Simulation summary

Task: estimate the r2SCAN meta-GGA result for Bi2SiO5 (Cmc21).
Answer: mean voltage with Li down to 1.5 V 2.16 V, capacity for Li down to 1.5 V 306 mAh/g and change of volume with Li down to 1.5 V 61 %

Q: What does r2SCAN meta-GGA give for LiRh$_{3}$B (Pm-3m)?
A: The volume is 13.2 Å³/atom.

Q: What does r2SCAN meta-GGA give for RbFe$_{2}$(PO$_{4}$)$_{2}$ (I-4)?
A: The volume is 18.3 Å³/atom.

Task: estimate the r2SCAN meta-GGA result for Rb2CdO2 (Pbcn).
Answer: density 4.94 g/cm³, energy above competing phases -23 meV/atom and cohesive energy 2.90 eV/atom